DFT results

Al on Si's site next to interstitial Cr in diamond cubic Si (Fd-3m) (charge +1, spin 2, about Cs symmetry, nucleus: Cr with 1 Al at 2.48 Å and 9 Si at 2.53 to 2.83 Å, part of the defect and with the most spin) was studied in PBEsol on HSE06 geometries, where its spin-up minus spin-down electron count in the atom's Voronoi cell equals 3.015 electrons.